Crystal  Case  Theory  Remark  Result
CH2 on 1 ML fcc-site H preadsorbed on Ru(0001)  molecular adsorption, coverage 0.99 nm⁻²  r2SCAN+rVV10  a bond of the surface opens  Bader charge on the adsorbate (net, positive for electron loss) -0.31 e; work function change upon adsorption -0.40 eV; modulus of the adsorbate's Hirshfeld-projected spin magnetic moment 0.00 μB
a-SiO2 (4.1 OH/nm²)  bis(ethylcyclopentadienyl)ruthenium adsorbed on a full inhibitor layer of CF3COOH (bound by CF3COOH + OH* → C2O2F3* + H2O; 3.4 per nm²), A = 1.45 nm² per cell  ωB97M-V//r2SCAN+rVV10  not checked against measurements; crowded by its periodic images; one patch of a glass that a learned potential made; the slab has a lower form  adsorption energy for molecular (undissociated) adsorption, negative if favourable -0.76 eV
a-InGaZnO4 (6.9 OH/nm²)  Cl atom (bonded to B) of intact adsorbed BCl3, surface concentration Γ = 0.86 nm⁻²  r2SCAN on r2SCAN+rVV10 geometries  one small patch, and a learned potential made the glass; the surface is metastable, as it has a lower form; a bond of the surface opens  Q_Bader of Cl (ground state) -0.73 e; QTAIM charge of Cl in the presence of the core hole, including the hole's charge 0.04 e; gain in QTAIM electron population of the adsorbate due to the core hole (exaggerates the charge transfer) 0.16
bare tungsten(110)  reaction ZrCp(NMe2)3 → C11H22N3Zr* + H* (by C-H scission; ZrCp(NMe2)3 = (cyclopentadienyl)tris(dimethylamido)zirconium), 10 Pa gas pressure, 1.13 nm² cell  transition-state theory on r2SCAN+rVV10  this method missed its lab check on sticking probabilities; crowded by its periodic images  log10 of the back-reaction rate constant in s⁻¹ at 250 °C 2.0; base-10 logarithm of the reactive sticking coefficient, 250 °C 0.0
wet-chemical oxidation of the Ge-Ge bond in a Ge(GeH3)2(OH)-GeH3 cluster representing germanium by aqueous PAA (peracetic acid)  oxidation in a single elementary step, 1 molar etchant, 3 more waters included explicitly  r2SCAN-D4/SMD//B3LYP-D4  this method missed its lab check; the change with temperature is unreliable; B3LYP-D4 and ωB97M-V disagree, so the saddle may be misplaced; ωB97M-V's barriers for Ge and SiGe are far above those from measured etch rates  log10 k (Eyring, per bond, k in s⁻¹, 80 °C, 1 M etchant) 0.4
Si(110) surface with Cl termination  reaction GeH4(g) + Cl* → GeH3* + HCl(g) (exchange with a surface group; the two bonds swap partners) at a surface Si atom, A = 1.25 nm² per surface cell  ωB97M-V//r2SCAN+rVV10  not checked against measurements; includes a rearrangement after desorption; includes the strain of a crowded layer  energetic span of the reaction path, desorption included (largest rise from any state to a later one) 3.70 eV
m-HfO2  ruthenium at an interstitial site (Ru_i), charge +3, spin 1/2, about Ci symmetry, nucleus: Ru with 6 O at 1.98 to 2.18 Å and 2 Hf at 2.58 Å, part of the defect and with the most spin  r2SCAN on HSE06 geometries  not checked against measurements  ¹⁰¹Ru nuclear quadrupole coupling constant e²qQ/h 177 MHz
amorphous In-Ga-Zn oxide (In:Ga:Zn = 2:1:2)  O atom (bonded to 2 In and 2 Zn; 3.02 Å from the defect) at an O vacancy holding one H (charge -1; as H on metal; the missing O was bonded to 1 In, 1 Ga and 1 Zn; nearest metals Ga at 1.8 Å, Zn at 2.0 Å, In at 2.5 Å, Zn at 3.0 Å and Zn at 3.3 Å)  r²SCAN  not checked against measurements; a learned potential made the glass; it may ionize in a larger cell; metals trap two of the electrons, and in HSE06 such forms are almost never as stable as charge +1; includes a lasting rearrangement of the glass; without the cell's charged background, about 0.2 eV higher per unit of positive charge; with the core hole its sign may differ  ΔEB(O 1s, initial state) with respect to the pristine-film O average 0.12 eV; initial-state O 1s core-level shift (CLS) from the same atom's binding energy in the pristine structure -0.03 eV
CH3CHCHC* → CH2CHCHC* + H* on Ir(211)  -  rev-vdW-DF2  -  length of the breaking C-H bond in the transition state 1.20 Å; imaginary frequency of the transition state (magnitude, rigid slab) 195 cm⁻¹; net adsorbate charge at the transition state from Bader analysis -0.35 e; ZPE correction to Ea,fwd -0.08 eV
extra S atom at an interstitial site inside free-standing Janus monolayer MoSSe in the 2H phase  -  HSE06  -  thermodynamically stable charge state with the Fermi level at mid-gap 0.00 e; upper limit of the stable charge-state range 1 e; most negative stable charge state 0.00 e
dissociative ionization of gas-phase GeOCl by electron impact to give GeO⁺ + Cl + 2e⁻  -  ωB97M-V//ωB97X-D3(BJ)  not checked against measurements  thermochemical reaction threshold ΔE(0 K) 12.08 eV
clean (111) surface of Rh  reaction N2H4 → NH2* + NH2* (dissociative adsorption), A = 0.99 nm² per surface cell  RPBE//r2SCAN+rVV10  not checked against measurements; its electronic state is in doubt; r2SCAN+rVV10's magnetism here may be an artefact  adsorption energy prior to reaction, negative for binding -0.57 eV; reaction energy relative to the separated reactants -1.78 eV